Simulation summary

At the DD-r2SCAN + one-dimensional multiphonon theory with HSE06 coupling level, the hydrogen-oxygen pair (H_{i}–O_{i}) in 4H-SiC (overall spin moment 1 μB when the defect charge is 0, 0 μB when it is -1, metastable arrangement when it is 0) (remark: one charge is never the lowest (negative U); other routes probably dominate; such values missed their lab check badly, and real capture can be far faster) shows a direct nonradiative multiphonon electron capture cross section at T = 300 K, initial charge state 0 of 4.2e-22 cm².